crystal & space group & case & functional & remark & result \\
\hline
amorphous Ga-Zn-O with Ga:Zn = 2:1 & - & O atom (bonded to 2 Ga and 2 Zn; to 2 Ga and 1 Zn without the defect; 3.68 Å from the defect) at interstitial H (charge +1; as a hydroxyl; nearest metals Ga at 2.4 Å, Ga at 2.5 Å, Zn at 2.8 Å, Zn at 2.9 Å and Zn at 3.3 Å) & HSE06 on r2SCAN geometries & such values missed their lab check; a learned potential made the glass; includes a lasting rearrangement of the glass & quadrupole coupling C_Q of ¹⁷O 3.48 MHz \\
NaCl-type Ga$_{0.75}$Sc$_{0.25}$N with Gd substituting 8.33% of the cations & - & σ = 0, single SQS configuration, Ga$_{32}$Sc$_{12}$Gd$_{4}$N$_{48}$ & r2SCAN+rVV10 & - & effective coordination number of Ga 5.3; mean bond length of Ga 2.115 Å; effective coordination number of Sc 5.8; mean bond length of Sc 2.211 Å; effective coordination number of Gd 5.9; mean bond length of Gd 2.332 Å \\
zinc(II) selenide (ZnSe) & F$\bar{4}$3m, no. 216 & ISF lying in the (111) plane, supercell of reduced length & HSE06 on r2SCAN geometries & the same calculation in r2SCAN missed its lab check on alloys & fault energy 13.1 mJ/m² \\
acid–base equilibrium [Co(OH)(H$_{2}$O)$_{5}$]²⁺ ⇌ H⁺ + [Co(OH)$_{2}$(H$_{2}$O)$_{4}$]⁺ in aqueous medium & - & - & PBE0-D3(BJ)/SMD//B3LYP-D4 with no outer waters and a literature proton hydration energy & the same calculation in ωB97M-V/SMD missed its lab check; the method's mean absolute error on like measurements is 4.1 log units & pKa at 25 °C 1.3 \\
[TaO(OH)$_{3}$(H$_{2}$O)$_{2}$](aq) + H$_{2}$NSO$_{3}$⁻(aq) + H⁺(aq) ⇌ [Ta(H$_{2}$NSO$_{3}$)(OH)$_{4}$(H$_{2}$O)](aq) + H$_{2}$O & - & ligand, in any protonation state: sulfamate & PBE0-D3(BJ)/SMD//B3LYP-D4 with 12 explicit outer waters & not checked against measurements, and ωB97M-V/SMD's mean absolute error on binding constants is 1.8 log units & log10 of the equilibrium constant at 25 °C 0.5 \\
beta-Ga2O3 & C2/m & vacancy of O, on the O site with 3 Ga neighbours at a mean 1.87 Å, net spin 1 μB at charge +1 and 0 μB at charge 0, in a metastable form at charge +1 & HISS + one-dimensional multiphonon theory with HSE06 coupling & one charge is never the lowest (negative U); the host also self-traps holes; such values missed their lab check badly, and real capture can be far faster & direct multiphonon capture cross-section at 300 K (hole capture at charge 0) 4.9e-19 cm² \\
5-layer stack of BN in Ab Bc Cb Ac Ca stacking & - & sites labeled bottom to top, uppercase for anions and lowercase for cations & r2SCAN+rVV10 & - & spacing between the facing atomic planes of layers 1 and 2 (from the bottom) 3.278 Å; spacing between the facing atomic planes of layers 2 and 3 (from the bottom) 3.276 Å; spacing between the facing atomic planes of layers 3 and 4 (from the bottom) 3.262 Å; spacing between the facing atomic planes of layers 4 and 5 (from the bottom) 3.285 Å \\
MgF$_{2}$(110) facet & - & reaction MgH* + F* + SiH4(g) → MgH2* + SiH3F(g) at a top Mg atom (originally bonded to 5 F), A = 1.58 nm² per surface cell & ωB97M-V//r2SCAN+rVV10 & not checked against measurements; a state may be metastable & reaction energy of the ligand's uptake 1.41 eV \\